PBEsol ΔSCF on r2SCAN+rVV10 geometries run on bare θ-TaN(0001), ending in Ta, C atom (in CH2; bonded to 2 H, and to 3 Ta of the surface) of reacted SiMe3(NMe2) (split into C4H12NSi (on Ta), CH2 (on Ta) and H (on Ta)), coverage 1.12 per nm² (remark: its lab check passed, but had no case like this; the surface is metastable, as it has a lower form; other products may be lower) finished: C 1s core-level binding energy relative to EF (calibrated against one experimental peak) = 283.50 eV
RPBE ΔSCF on r2SCAN+rVV10 geometries run on pristine Ru(0001), C atom (bonded to 2 H, N and C; one of 6 alike) of intact adsorbed Ta(NtBu)(NEt2)3, adsorbed at a surface density of 0.63 × 10¹⁴ per cm² (remark: its lab check passed, but had no case like this) finished: C 1s core-level binding energy relative to EF (calibrated against one experimental peak) = 285.48 eV